Formula; Symmetry; Method; Remark; Result
manganese niobium sulfide (MnNb4S8); P6_3/mmc, No. 194; DFT (r2SCAN); -; "Mn 3d electron count per atom (filled states) 5.3; centroid of the occupied Mn 3d PDOS (EF = 0) -3.25 eV; Nb 4d electron count per atom (filled states) 4.1; S 3p electron count per atom (filled states) 4.5; centroid of the occupied S 3p PDOS (EF = 0) -3.62 eV"
Mg4InSn4 intermetallic; I4/m, No. 87; DFT (r2SCAN); -; "unscreened plasma frequency 6.56 eV; root-mean-square Fermi velocity 9.44 ×10⁵ m/s; ρ0λ product 11.5 ×10⁻¹⁶ Ω m²; smallest principal plasma frequency 6.07 eV; largest principal plasma frequency 7.45 eV; product of resistivity and electron mean free path along the most favourable axis 9.31 ×10⁻¹⁶ Ω m²"
Au5Zn3 intermetallic; P4/mmm, No. 123; DFT (r2SCAN); -; Fermi-level density of states g(EF) in the presence of SOC 0.23 per eV per atom
yttrium indium carbide (Y7In3C2); Cmmm, No. 65; DFT (r2SCAN); -; "bare Drude plasma energy 1.59 eV; minimum unscreened plasma energy over polarizations 1.49 eV; lowest-energy plasmon 13.15 eV; solar absorptance at zero transmittance 52 %; T_vis of a 10 nm film 23 %; width of the energy range where the principal components of Re ε differ in sign 0.00 eV"
Ca3TeSe2; P-3m1; r2SCAN+rVV10; -; "ΔE_hull 18 meV/atom; cohesive energy Ec 4.61 eV atom⁻¹; volumetric mass density 4.05 g/cm³; formation energy with SOC -2.178 eV atom⁻¹"
silver selenide (Ag5Se); Cmmm, No. 65; DFT (r2SCAN); -; "width of the energy range where the principal components of Re ε differ in sign 0.00 eV; avg. Im ε_inter for λ from 800 to 2500 nm 15"
Cr2Pt9Ag intermetallic; P4/mmm, No. 123; DFT (r2SCAN); -; modulus of the Cr atomic spin moment with SO coupling 3.16 μ_B
CaY2Ag3 intermetallic; P-3m1, No. 164; DFT (r2SCAN); -; "unscreened plasma frequency 4.02 eV; root-mean-square Fermi velocity 4.86 ×10⁵ m/s; ρ0λ product 15.7 ×10⁻¹⁶ Ω m²; smallest principal plasma frequency 3.58 eV; largest principal plasma frequency 4.22 eV; product of resistivity and electron mean free path along the most favourable axis 14.4 ×10⁻¹⁶ Ω m²"
lanthanum palladium germanide (La3Pd3Ge); Imm2, No. 44; DFT (r2SCAN); -; "Ge 4s electron count per atom (filled states) 1.4; centroid of the occupied Ge 4s PDOS (EF = 0) -8.46 eV; Ge 4p electron count per atom (filled states) 2.9; centroid of the occupied Ge 4p PDOS (EF = 0) -2.30 eV"
Ba4CaMg3 intermetallic; Pmmm, No. 47; DFT (r2SCAN); -; "ε1 at 633 nm -3.7; imaginary part of the dielectric function at 633 nm 7.7"
Ca2Au intermetallic; C2/m, No. 12; DFT (r2SCAN); -; DOS at the Fermi level 0.73 per eV per atom
sodium calcium arsenide (NaCaAs); Pnma, No. 62; hybrid DFT (HSE06); -; "computed direct band gap 1.79 eV; bandgap calculated with spin–orbit coupling (SOC) 1.73 eV"
VNiPt; Imm2; DFT (r2SCAN); -; "ε2^inter(3 eV) 24; ε2^inter(5 eV) 7.4"
potassium uranium bromide (K2UBr5); Pnma, No. 62; r2SCAN+U; -; "C11 26.4 GPa; C12 12.4 GPa; C13 8.7 GPa; C22 39.3 GPa; C23 14.5 GPa; C33 28.5 GPa"
Sr2YRh4Sn3 intermetallic; P-4m2, No. 115; DFT (r2SCAN); -; "Sn 5p electron count per atom (filled states) 2.9; centroid of the occupied Sn 5p PDOS (EF = 0) -2.93 eV"
RhSbS; P2_13, No. 198; DFT (r2SCAN); -; "slope of Eg versus pressure 8.1 meV/GPa; computed band-gap deformation potential dE_g/d ln V -1.06 eV; computed slope of the minimum direct gap vs. ln(V/V0) -0.75 eV; hydrostatic bulk modulus 131 GPa"
nickel tin antimonide (Ni2SnSb); P-6m2, No. 187; DFT (r2SCAN); -; "principal component of the electric field gradient at the nickel site -2.78 ×10²¹ V/m²; asymmetry parameter η of the Ni EFG tensor 0.00; unsigned quadrupole coupling constant (QCC) of Ni 10.9 MHz; position of the highest-frequency peak in the nickel NQR spectrum 5.45 MHz; principal component of the electric field gradient at the tin site 10.6 ×10²¹ V/m²; asymmetry parameter η of the Sn EFG tensor 0.00"
HfGa2-type TiAl2; -; DFT (r2SCAN); metallic, and in good metals electrons carry most of the heat; "electronic thermal conductivity from the Wiedemann–Franz law at 300 K 43 W/(m K); ratio of bulk modulus to shear modulus 1.31; longitudinal sound velocity 8.14 km s⁻¹; S-wave velocity VS 5.01 km s⁻¹; average speed of sound 5.53 km s⁻¹; T_Debye 657 K; minimum lattice thermal conductivity 1.6 W/(m K)"
nickel indium tin oxide (Ni2InSnO6); R3, No. 146; r2SCAN+U; -; "resistivity–mean free path product along the worst axis 46.9 ×10⁻¹⁶ Ω m²; current spin polarization 100 %"
Ba2AgZn3Ga4; P-4m2; DFT (r2SCAN); -; K0 53 GPa
Ir2NiGa intermetallic; P4/mmm, No. 123; DFT (r2SCAN); -; "Ga 4p electron count per atom (filled states) 2.3; centroid of the occupied Ga 4p PDOS (EF = 0) -5.17 eV"
magnesium cobalt ruthenium phosphide (MgCoRuP2); I-4m2, No. 119; DFT (r2SCAN); -; "unscreened plasma frequency 3.75 eV; root-mean-square Fermi velocity 5.18 ×10⁵ m/s; ρ0λ product 18.8 ×10⁻¹⁶ Ω m²; smallest principal plasma frequency 3.73 eV; largest principal plasma frequency 3.78 eV; product of resistivity and electron mean free path along the most favourable axis 17.8 ×10⁻¹⁶ Ω m²"
Rh3Zn7; C2/m; DFT (r2SCAN); -; "width of the energy range where the principal components of Re ε differ in sign 0.00 eV; avg. Im ε_inter for λ from 800 to 2500 nm 31"
barium calcium aluminum germanide (Ba2CaAl2Ge2); Immm, No. 71; DFT (r2SCAN); -; "Ba 5p electron count per atom (filled states) 6.0; centroid of the occupied Ba 5p PDOS (EF = 0) -14.26 eV; Al 3p electron count per atom (filled states) 2.5; centroid of the occupied Al 3p PDOS (EF = 0) -2.89 eV; Ge 4s electron count per atom (filled states) 1.5; centroid of the occupied Ge 4s PDOS (EF = 0) -8.42 eV"
TaPt2Cu intermetallic; I4/mmm, No. 139; DFT (r2SCAN); -; computed E_gap 0.00 eV
CaN2Br2; C2/m; r2SCAN+rVV10; -; "hole effective mass along [100] 2.8 mₑ; effective mass of holes in the b direction 3.2 mₑ; mh* (⊥ ab plane) 42 mₑ"
TaPd6Au intermetallic; P4/mmm, No. 123; DFT (r2SCAN); -; "absorption cross section per unit volume of a small sphere in water from 400 to 700 nm 10 μm²/μm³; absorption cross section per unit volume of a small sphere in water from 700 to 1350 nm 3.3 μm²/μm³"
Ba2Au3Sn intermetallic; Imm2, No. 44; DFT (r2SCAN); -; "ε1 at 633 nm -1.6; imaginary part of the dielectric function at 633 nm 12"
ErRhSn intermetallic; P-62m, No. 189; DFT (r2SCAN); 4f levels left out; computed E_gap 0.00 eV
radium sulfide (Ra6S5); C2/m, No. 12; r2SCAN+rVV10; -; "Ra 6d partial density of states at the Fermi level per eV per Ra atom 0.39; S 3p partial density of states at the Fermi level per eV per S atom 0.047"
Ca4Rh9Ga5; R-3m; DFT (r2SCAN); -; "absorption cross section per unit volume of a small sphere in water from 400 to 700 nm 22 μm²/μm³; absorption cross section per unit volume of a small sphere in water from 700 to 1350 nm 4.5 μm²/μm³"
cesium lithium iron fluoride (Cs5LiFe2F12); R-3m, No. 166; r2SCAN+U; -; "electron DOS mass mde 42 mₑ; Nc at 300 K 6.9e+21 cm^-3; separation between the lowest conduction band and the next one of the same spin 0.00 eV; hole DOS mass mdh 43 mₑ; Nv at 300 K 7.1e+21 cm^-3; energy separation to the next valence band of the same spin 0.00 eV"